{"compound": "α-gallia", "system": "(101̄0) in-plane biaxial strain of -3.6%", "method": "SevenNet-0 (machine-learned potential)", "strain energy Es [meV/atom]": 27.04, "average in-plane stress (σxx + σyy)/2 (tensile > 0) [GPa]": -12.29}
{"compound": "B₄P₃Sb", "space_group": "Amm2", "system": "[001] axis strained uniaxially by +0.75%", "method": "DFT (r2SCAN)", "strain energy Es [meV/atom]": 0.612, "uniaxial tensile stress (negative in compression) [GPa]": 2.092}
{"compound": "GaNaAs", "space_group": "C2/m", "system": "biaxially strained by -3% in the (001) plane, cell otherwise fixed", "method": "DFT (r2SCAN)", "strain energy Es [meV/atom]": 14.15, "average in-plane stress (σxx + σyy)/2 (tensile > 0) [GPa]": -3.510}
{"compound": "Bi₂Mg₂Ca", "space_group": "P3̄m1", "system": "(0001) in-plane biaxial strain of -0.75%", "method": "vdW-DF3-opt2", "strain energy Es [meV/atom]": 0.923, "average in-plane stress (σxx + σyy)/2 (tensile > 0) [GPa]": -0.658}
{"compound": "aluminum nitride", "system": "+3.38% shear, axes [0001] and [112̄0]", "method": "MEAM (force field)", "strain energy Es [meV/atom]": 2.543, "shear stress component [GPa]": 2.288}
{"compound": "CaN₂Cl₂", "space_group": "C2/m", "system": "biaxially strained by +2.4% in the (001) plane, cell otherwise fixed", "method": "MACE-MPA-0+D3(BJ) (machine-learned potential)", "strain energy Es [meV/atom]": 2.905, "average in-plane stress (σxx + σyy)/2 (tensile > 0) [GPa]": 0.708}
{"compound": "Mg₃ZnS₃Se", "space_group": "R3m", "system": "biaxially strained by +1.5% in the (112̄0) plane, cell otherwise fixed", "method": "DFT (r2SCAN)", "strain energy Es [meV/atom]": 4.366, "average in-plane stress (σxx + σyy)/2 (tensile > 0) [GPa]": 1.992}
{"compound": "AlInN₂", "space_group": "P3m1", "system": "[0001] axis strained uniaxially by +1%", "method": "PET-MAD-S 1.6 (machine-learned potential)", "strain energy Es [meV/atom]": 1.270, "uniaxial tensile stress (negative in compression) [GPa]": 3.131}
{"compound": "rhombohedral aluminium carbide", "space_group": "R3̄m", "system": "[112̄0] axis strained uniaxially by +2.4%", "method": "PET-OMAD-S (machine-learned potential)", "strain energy Es [meV/atom]": 4.977, "uniaxial tensile stress (negative in compression) [GPa]": 5.757}
{"compound": "Al₃GaInP₅", "space_group": "Imm2", "system": "(001) in-plane biaxial strain of -0.5%", "method": "DFT (PBEsol)", "strain energy Es [meV/atom]": 0.403, "average in-plane stress (σxx + σyy)/2 (tensile > 0) [GPa]": -0.609}
{"compound": "strontium hexafluorogermanate", "space_group": "Fm3̄m", "system": "(111) in-plane biaxial strain of +2.4%", "method": "TM", "strain energy Es [meV/atom]": 1.538, "average in-plane stress (σxx + σyy)/2 (tensile > 0) [GPa]": 0.610}
{"compound": "InNiF6", "space_group": "R-3", "system": "+1.5% uniaxial strain along [0001]", "method": "PET-OMat-S (machine-learned potential)", "strain energy Es [meV/atom]": 0.528, "uniaxial tensile stress (negative in compression) [GPa]": 0.859}
{"compound": "CuAu-ordered copper aluminium diselenide", "system": "[110] axis strained uniaxially by +0.8%", "method": "rVV10", "strain energy Es [meV/atom]": 0.097, "uniaxial tensile stress (negative in compression) [GPa]": 0.179}
{"compound": "chalcopyrite magnesium silicon phosphide", "system": "+1.5% shear, axes [100] and [001]", "method": "DFT (r2SCAN)", "strain energy Es [meV/atom]": 0.827, "shear stress component [GPa]": 0.848}
{"compound": "Al₄ZnSb₄S", "space_group": "R3m", "system": "+3.38% shear, axes [0001] and [11̄00]", "method": "PET-OMat-S (machine-learned potential)", "strain energy Es [meV/atom]": 2.200, "shear stress component [GPa]": 0.748}
{"compound": "Zn₃Cd₃S₂Te₄", "space_group": "Cm", "system": "(001) in-plane biaxial strain of +1.5%", "method": "DFT (r2SCAN)", "strain energy Es [meV/atom]": 3.616, "average in-plane stress (σxx + σyy)/2 (tensile > 0) [GPa]": 1.325}
{"compound": "AlGaBP₃", "space_group": "P3m1", "system": "biaxially strained by +1.5% in the (0001) plane, cell otherwise fixed", "method": "MACE-MPA-0 (machine-learned potential)", "strain energy Es [meV/atom]": 4.898, "average in-plane stress (σxx + σyy)/2 (tensile > 0) [GPa]": 2.869}
{"compound": "MgIn2Se4", "space_group": "I-42m", "system": "+1.6% biaxial strain in the (110) plane", "method": "PET-MAD-S 1.6 (machine-learned potential)", "strain energy Es [meV/atom]": 3.119, "average in-plane stress (σxx + σyy)/2 (tensile > 0) [GPa]": 1.067}
{"compound": "YScAl2N4", "space_group": "P2/m", "system": "+3.6% biaxial strain in the (001) plane", "method": "mBEEF", "strain energy Es [meV/atom]": 40.31, "average in-plane stress (σxx + σyy)/2 (tensile > 0) [GPa]": 16.48}
{"compound": "HfZrS4", "space_group": "P2/m", "system": "-2% uniaxial strain along [010]", "method": "r²SCAN+D3(BJ)", "strain energy Es [meV/atom]": 4.127, "uniaxial tensile stress (negative in compression) [GPa]": -2.941}
{"compound": "SbNO", "space_group": "Cc", "system": "(001) in-plane biaxial strain of +1%", "method": "DFT (r2SCAN)", "strain energy Es [meV/atom]": 0.371, "average in-plane stress (σxx + σyy)/2 (tensile > 0) [GPa]": 0.306}
{"compound": "aluminum antimonide", "system": "biaxially strained by +1.5% in the (110) plane, cell otherwise fixed", "method": "DFT (r2SCAN)", "strain energy Es [meV/atom]": 5.447, "average in-plane stress (σxx + σyy)/2 (tensile > 0) [GPa]": 1.914}
{"compound": "Hg₃Mg₂Se₃Te₂", "space_group": "R3m", "system": "(0001) in-plane biaxial strain of -1.5%", "method": "PET-OMAD-S+D3(BJ) (machine-learned potential)", "strain energy Es [meV/atom]": 3.090, "average in-plane stress (σxx + σyy)/2 (tensile > 0) [GPa]": -1.131}
{"compound": "γ-P3N5", "space_group": "Imm2", "system": "-2% uniaxial strain along [100]", "method": "PET-MAD-S 1.6 (machine-learned potential)", "strain energy Es [meV/atom]": 10.12, "uniaxial tensile stress (negative in compression) [GPa]": -17.64}
{"compound": "Zr₂N₂S", "space_group": "P3̄m1", "system": "-2.4% strain along [0001], no Poisson relaxation", "method": "DFT (PBEsol)", "strain energy Es [meV/atom]": 7.001, "uniaxial tensile stress (negative in compression) [GPa]": -6.585}
{"compound": "Sr₄Ba₃O₇", "space_group": "Immm", "system": "[001] axis strained uniaxially by -1.2%", "method": "DFT (r2SCAN)", "strain energy Es [meV/atom]": 0.999, "uniaxial tensile stress (negative in compression) [GPa]": -1.414}
{"compound": "zinc-blende beryllium selenide", "system": "+4.5% shear, axes [001] and [110]", "method": "GFN1-xTB (tight binding)", "strain energy Es [meV/atom]": 9.420, "shear stress component [GPa]": 3.951}
{"compound": "6H-SiC", "space_group": "P63mc", "system": "-1% biaxial strain in the (10-10) plane", "method": "PBEsol+D3(BJ)", "strain energy Es [meV/atom]": 3.715, "average in-plane stress (σxx + σyy)/2 (tensile > 0) [GPa]": -5.792}
{"compound": "wurtzite indium(III) phosphide", "space_group": "P6₃mc", "system": "-2.4% strain along [112̄0], no Poisson relaxation", "method": "DFT (PBEsol)", "strain energy Es [meV/atom]": 5.301, "uniaxial tensile stress (negative in compression) [GPa]": -2.834}
{"compound": "Pd₃Si₂", "space_group": "R3̄m", "system": "(0001) in-plane biaxial strain of -2.4%", "method": "DFT (PBEsol)", "remark": "doubtful", "strain energy Es [meV/atom]": 14.97}
{"compound": "WSTe", "space_group": "R3m", "system": "(0001) in-plane biaxial strain of -1.5%", "method": "PET-MAD-S 1.6+D3(BJ) (machine-learned potential)", "strain energy Es [meV/atom]": 6.366, "average in-plane stress (σxx + σyy)/2 (tensile > 0) [GPa]": -3.379}
{"compound": "B₃PAsSb", "space_group": "P3m1", "system": "+1.6% strain along [0001], no Poisson relaxation", "method": "MACE-MPA-0 (machine-learned potential)", "strain energy Es [meV/atom]": 3.136, "uniaxial tensile stress (negative in compression) [GPa]": 4.173}